First-principles data

optPBE-vdW gives InGa3Al2N6(100) surface (C2, No. 5) (t_film = 4.8 Å) a calculated minimum vertical band gap of 1.213 eV. LDA predicts that TiCoNiAl5 (I4mm, No. 107) has a calculated band gap of 0.00 eV.